We ran B3LYP-D4/C-PCM with 12 explicit outer waters on the [Cu(HO₂)(H₂O₂)(O₂)(H₂O)] species in an aqueous medium (square planar, triplet, ligand bound by 2 O and 1 OH, protonated at O ×2 and coordinated O; ligand, in any protonation state: peroxide) (remark: a ligand is largely a radical, so the oxidation state is only formal; a species may have a lower form; a species often fell apart among outer waters) and found that its average Cu–O(ligand) bond length is 1.978 Å, its mean bond length from Cu to the ligand's OH is 2.177 Å, its average Cu–Ow bond distance is 1.984 Å, its no. of H-bonds donated to outer H₂O is 4 and its H-bond count with outer waters (solute as acceptor) is 5.